Calculated properties

formula	space group	system	method	remark	result
tetragonal Ta₂HfN	P4/nmm, no. 129	O in an interstitial position	r2SCAN meta-GGA	with one N atom pushed out of its site	V(host + one O atom) − V(host) 0.8 Å^3
tetragonal Cu₃Sr₆N₅	P4₂mc, no. 105	O in an interstitial position	r2SCAN meta-GGA	-	V(host + one O atom) − V(host) 11.1 Å^3; Δμ_tot of the cell upon incorporation of a single O atom 1.99 μ_B